r²SCAN+rVV10 gives Sb substituting for Si (site 2 of 2) in Pt4Ni2GeSi2 (space group Pm) (1 in 8) a substitutional energy of 1.94 eV.
DFT (PBEsol) predicts that the Ir_Mg defect in pyrite-type MgO2 (1-in-8 replacement) has a substitutional energy of 6.04 eV.
hybrid DFT (HSE06) predicts that the In_Zn defect in UNi4Zn (space group F-43m) (1-in-4 replacement) has a substitutional energy of 0.20 eV.
hybrid DFT (HSE06) gives the Cd_Hf defect (14-fold site) in Hf3AlN (space group Cmcm) (1-in-18 replacement) (remark: doubtful: it includes the strain energy of another functional's geometry) a substitutional energy of 2.75 eV.
DFT (PBEsol) predicts that Sb substituting for Bi in CaCuBi (space group P63mc) (1 in 8) has a substitutional energy of -0.47 eV.
PET-OMat-S (machine-learned potential) gives the Sc_Ca defect in CaPd6Bi (space group P4/mmm) (1-in-4 replacement) a substitutional energy of -1.31 eV.
DFT (PBEsol) predicts that Co substituting for Ni in Nb6NiAu (space group Pm-3) (1 in 4) has a substitutional energy of 0.03 eV.
HSE06+D3(BJ) predicts that the Zn_Al defect in Ca2Al2Se5 (space group P-3m1) (1-in-8 replacement) (remark: doubtful: it includes the strain energy of another functional's geometry) has a substitutional energy of 1.58 eV.
hybrid DFT (HSE06) gives the Ni_Zn defect (site 2 of 3) in Y6Zn5Sn (space group C2/m) (1-in-10 replacement) a substitutional energy of 0.20 eV.
BEEF-vdW gives Nb substituting for Zr in ScZrBi (space group I4/mmm) (1 in 10) (remark: doubtful: it includes the strain energy of another functional's geometry) a substitutional energy of 0.48 eV.
AM05 gives the Ca_Fe defect in L12 Ni3Fe (1-in-8 replacement) (remark: doubtful: it includes the strain energy of another functional's geometry) a substitutional energy of 1.55 eV.
DFT (r2SCAN) gives the Ga_Zn defect (4-fold site) in Sr2Zn3InAl4 (space group C222) (1-in-9 replacement) (remark: doubtful) a substitutional energy of -0.16 eV.
PET-MAD-S 1.6 (machine-learned potential) predicts that the Sn_Si defect (6-fold site) in ZrNi6Si4 (space group P-6m2) (1-in-12 replacement) has a substitutional energy of 1.85 eV.
MACE-MPA-0 (machine-learned potential) gives Pb substituting for Al (site 3 of 4) in ScHf3Al8 (space group P3m1) (1 in 24) a substitutional energy of 1.99 eV.
DFT (r2SCAN) predicts that P substituting for As in CaTaAs2 (space group R-3m) (1 in 14) has a substitutional energy of -0.38 eV.
PET-OMat-S (machine-learned potential) gives the As_Te defect (next to 4 Hg) in ordered Cd0.2Hg0.8Te (space group I-4) (1-in-15 replacement) a substitutional energy of 0.84 eV.